DFT-PBEsol predicts that Co (space group No. 194) (in uniaxial strain normal to (10-10), lateral lattice held) has a frequency of the softest non-translational phonon mode in a small supercell under 12% tensile strain (negative values denote imaginary modes) of 2.87 THz.

DFT-r2SCAN gives Ga2O3 (space group No. 12) (β-gallia-type structure, axes b < c < a, β = 104°, in compression along [001], other stresses relaxed) (remark: past the first instability in r2SCAN) a lowest phonon frequency at 12% compressive strain (small-supercell wavevectors, translational modes excluded, negative if imaginary) of 1.45 THz, a lowest phonon frequency at 14% compressive strain (small-supercell wavevectors, translational modes excluded, negative if imaginary) of -1.09 THz, a lowest phonon frequency at 16% compressive strain (small-supercell wavevectors, translational modes excluded, negative if imaginary) of -2.31 THz and a lowest phonon frequency at 24% compressive strain (small-supercell wavevectors, translational modes excluded, negative if imaginary) of -6.63 THz.

DFT-r2SCAN gives InAs (space group No. 216) (in uniaxial strain normal to (111), lateral lattice held) a frequency of the softest non-translational phonon mode in a small supercell under 15% tensile strain (negative values denote imaginary modes) of 1.37 THz.

DFT-r2SCAN predicts that GaP (space group No. 216) (in shear on (111) along [-1-12], other stresses relaxed) has a lowest phonon frequency on a small supercell's q-grid at shear strain γ = 28% (zone-center acoustic modes omitted, negative for an unstable mode) of 1.81 THz.

DFT-r2SCAN predicts that SnO2 (space group P42/mnm) (rutile-type structure, in tension along [100], other stresses relaxed) (remark: past the first instability in r2SCAN) has a frequency of the softest non-translational phonon mode in a small supercell under 25% tensile strain (negative values denote imaginary modes) of -1.83 THz.

DFT-r2SCAN predicts that Ag3Sn (space group No. 59) (D0a structure, axes b < c < a, in shear on (010) along [100], other stresses relaxed) has a lowest phonon frequency on a small supercell's q-grid at shear strain γ = 10.5% (zone-center acoustic modes omitted, negative for an unstable mode) of 1.43 THz.

DFT-r2SCAN gives SiC (space group No. 186) (wurtzite structure, in tension along [2-1-10], other stresses relaxed) a frequency of the softest non-translational phonon mode in a small supercell under 22.5% tensile strain (negative values denote imaginary modes) of 5.46 THz.

DFT-r2SCAN gives RhSi (space group P213) (B20 structure, in shear on (001) along [110], other stresses relaxed) a lowest Γ-point optical mode frequency at a shear strain of 20.1% (imaginary frequencies given as negative) of 2.24 THz.

DFT-r2SCAN gives TaSi2 (space group No. 180) (C40 structure, in shear on (0001) along [01-10], other stresses relaxed) a lowest Γ-point optical mode frequency at a shear strain of 17.5% (imaginary frequencies given as negative) of 2.40 THz.

DFT-r2SCAN predicts that Rh (space group Fm-3m) (in tension along [221], other stresses relaxed) (remark: past the first instability in r2SCAN) has a frequency of the softest non-translational phonon mode in a small supercell under 8.8% tensile strain (negative values denote imaginary modes) of -1.31 THz.

DFT-r2SCAN predicts that TiSi2 (space group No. 180) (C40 structure, in tension along [2-1-10], other stresses relaxed) has a frequency of the softest non-translational phonon mode in a small supercell under 12.5% tensile strain (negative values denote imaginary modes) of 1.57 THz.

DFT-r2SCAN gives CoSi2 (space group Fm-3m) (fluorite-type structure, in tension along [211], other stresses relaxed) (remark: past the first instability in r2SCAN) a frequency of the softest non-translational phonon mode in a small supercell under 10% tensile strain (negative values denote imaginary modes) of -2.02 THz, a frequency of the softest non-translational phonon mode in a small supercell under 11.2% tensile strain (negative values denote imaginary modes) of -2.55 THz, a frequency of the softest non-translational phonon mode in a small supercell under 13.8% tensile strain (negative values denote imaginary modes) of -2.91 THz and a frequency of the softest non-translational phonon mode in a small supercell under 22.5% tensile strain (negative values denote imaginary modes) of -4.14 THz.

DFT-r2SCAN gives Ru (space group No. 225) (under a constant hydrostatic tension of 2 GPa, in tension along [111], other stresses relaxed, stress and strain counted from the hydrostatic state) (remark: past the first instability in r2SCAN) a frequency of the softest non-translational phonon mode in a small supercell under 5% tensile strain (negative values denote imaginary modes) of -1.86 THz, a frequency of the softest non-translational phonon mode in a small supercell under 10% tensile strain (negative values denote imaginary modes) of -4.43 THz and a frequency of the softest non-translational phonon mode in a small supercell under 15% tensile strain (negative values denote imaginary modes) of -5.35 THz.

DFT-r2SCAN gives ZnO (space group P63mc) (wurtzite structure, under a constant hydrostatic tension of 2 GPa, in shear on (0001) along [1-100], other stresses relaxed, stress and strain counted from the hydrostatic state) a lowest phonon frequency on a small supercell's q-grid at shear strain γ = 31.5% (zone-center acoustic modes omitted, negative for an unstable mode) of 1.18 THz.

DFT-r2SCAN predicts that Cu (space group Fm-3m) (in shear on (001) along [110], other stresses relaxed) (remark: past the first instability in r2SCAN) has a lowest phonon frequency on a small supercell's q-grid at shear strain γ = 14% (zone-center acoustic modes omitted, negative for an unstable mode) of 1.54 THz.

DFT-r2SCAN gives TiAl (space group P4/mmm) (L10 structure, in shear on (111) along [1-10], other stresses relaxed) (remark: run without spin, though a magnetic state lies lower at the highest stress) a lowest phonon frequency on a small supercell's q-grid at shear strain γ = 21% (zone-center acoustic modes omitted, negative for an unstable mode) of -0.33 THz.